According to DFT (PBEsol), Co in P6₃/mmc (relaxed [0001] tensile loading at a fixed hydrostatic pressure of 4 GPa, with the pressurized crystal as the stress and strain reference) (remark: past the first instability in PBEsol) has a magnetic moment (per 2-atom cell, at 27.5% tensile strain) of 3.47 μB, a magnetic moment (per 2-atom cell, at 30% tensile strain) of 3.49 μB, a magnetic moment (per 2-atom cell, at 32.5% tensile strain) of 3.5 μB and a magnetic moment (per 2-atom cell, at 35% tensile strain) of 3.51 μB.
According to DFT (PBEsol), CoFe in Pm3̄m (fully relaxed (112)[1̄1̄1] shear deformation) has a magnetic moment (per 2-atom cell, at 17.5% shear strain) of 4.31 μB, a magnetic moment (per 2-atom cell, at 19.2% shear strain) of 4.28 μB and a magnetic moment (per 2-atom cell, at 21% shear strain) of 4.24 μB.